Calculated properties

the reaction Al(Me-amd)(CH3)2* → Al(Me-amd)(CH3)* + CH3* on Al/Rh-terminated RhAl(110), Me-amd: N,N'-dimethylacetamidinate; rev-vdW-DF2 (remark: this method missed its lab check); activation barrier from the adsorbed reactant: 0.16 eV; energy of the transition state relative to the gas-phase reactant: -1.51 eV
the reaction CH3C(CH2)NCH* → CH3C(CH)NCH* + H* on Si-terminated CoSi2(111); r²SCAN+rVV10//rev-vdW-DF2 (remark: the same calculation in rev-vdW-DF2 missed its lab check); activation barrier from the adsorbed reactant: 0.36 eV
reaction Ti(CH3CH(CH3)O)2* → Ti(CH3CH(CH3)O)* + CH3CH(CH3)O* on Si-terminated C54-TiSi2(111); r²SCAN+rVV10//rev-vdW-DF2 (remark: the same calculation in rev-vdW-DF2 missed its lab check); activation barrier from the adsorbed reactant: 0.36 eV
reaction Rh(Cp)* → Rh(cyclo[CCHCHCHCH])* + H* on Si-terminated MnP-type RhSi(011) (axes b < a < c); optB88-vdW//rev-vdW-DF2 (remark: the same calculation in rev-vdW-DF2 missed its lab check; the barrier may be too low, as DFT didn't follow the whole path); activation barrier from the adsorbed reactant: 1.70 eV
the reaction CHNH* → CH* + NH* on Si-terminated IrSi(011) (axes b < a < c); rev-vdW-DF2 (remark: this method missed its lab check); activation barrier from the adsorbed reactant: 1.71 eV
reaction Al(dmap)Cl2* → Al(dmap)Cl* + Cl* on Al-terminated θ-CuAl2(001), dmap: 1-dimethylamino-2-propoxide; rev-vdW-DF2 (remark: this method missed its lab check); activation barrier from the adsorbed reactant: 0.35 eV; energy of the transition state relative to the gas-phase reactant: -1.50 eV
the reaction CH3CH(C)CH3* → CH3C(C)CH3* + H* on Al-terminated γ-TiAl(110); r²SCAN+rVV10//rev-vdW-DF2 (remark: the same calculation in rev-vdW-DF2 missed its lab check; the slab's lower magnetic state isn't used); activation barrier from the adsorbed reactant: 0.95 eV
the reaction Ti(CH3CH(CH3)O)(CH3C(CH3)O)* → Ti(CH3CH(CH3)O)* + CH3C(CH3)O* on Al-terminated Al3Ti(110); rev-vdW-DF2 (remark: this method missed its lab check; the program warned about an electronic state; the saddle has no imaginary mode on a rigid slab); activation barrier from the adsorbed reactant: 1.35 eV
the reaction Si(CH3)(OC(CF3)(CHC(CF3)(O)))* → SiOC(CF3)(CHC(CF3)(O))* + CH3* on Cu(111); optB88-vdW//rev-vdW-DF2 (remark: the same calculation in rev-vdW-DF2 missed its lab check); activation barrier from the adsorbed reactant: 1.65 eV
elementary step C<sub>2</sub>H<sub>4</sub>* → CH<sub>2</sub>CH* + H* on NiAl(110) (Al/Ni termination, Al(CH<sub>3</sub>) precoverage 6.4 nm⁻²), 0.94 nm² cell; r²SCAN+rVV10//rev-vdW-DF2 (remark: the same calculation in rev-vdW-DF2 missed its lab check on clean surfaces' barriers; the layer rearranges into a higher form than its reference, and a lower one may exist; only an estimate, as no saddle converged); activation barrier from the adsorbed reactant: 1.33 eV; reverse activation barrier from the separately adsorbed products: 0.86 eV; energy of the transition state relative to the gas-phase reactant: 1.17 eV
surface reaction Al(N(CH<sub>3</sub>)<sub>2</sub>)3Cl(ads) → Al(N(CH<sub>3</sub>)<sub>2</sub>)3(ads) + Cl(ads) on RuAl(100) with Al termination; rev-vdW-DF2 (remark: this method missed its lab check); activation barrier from the adsorbed reactant: 0.93 eV
surface reaction W(CH<sub>3</sub>)Cl<sub>4</sub>_ads → WCl<sub>4</sub>_ads + CH<sub>3</sub>_ads over W(110); optB88-vdW//rev-vdW-DF2 (remark: the same calculation in rev-vdW-DF2 missed its lab check); activation barrier from the adsorbed reactant: 0.52 eV
reaction TiCp(NH)Cl* → TiCpCl* + NH* on N/Ti-terminated TiN(100); RPBE//rev-vdW-DF2; activation barrier from the adsorbed reactant: 2.44 eV
N<sub>2</sub>H<sub>4</sub>* dissociation to 2 NH<sub>2</sub>* on Mo(110) pre-covered with 10.7 O atoms/nm², 1.12 nm² cell; rev-vdW-DF2 (remark: this method missed its lab check on clean surfaces' barriers; the layer has a lower arrangement that the search missed); activation barrier from the adsorbed reactant: 0.89 eV; reverse activation barrier from the separately adsorbed products: 3.22 eV; energy of the transition state less that on the clean surface, both relative to the gas: 0.38 eV
decomposition of chemisorbed or physisorbed CH<sub>3</sub>O to surface-bound HCHO and H on Al/Co-terminated CoAl(110); optB88-vdW//rev-vdW-DF2 (remark: the same calculation in rev-vdW-DF2 missed its lab check); activation barrier from the adsorbed reactant: 0.89 eV
cyclo[C(CH)CHCHCHCH]* + * → cyclo[C(C)CHCHCHCH]* + H* over Ir(111); optB88-vdW//rev-vdW-DF2 (remark: the same calculation in rev-vdW-DF2 missed its lab check); activation barrier from the adsorbed reactant: 0.71 eV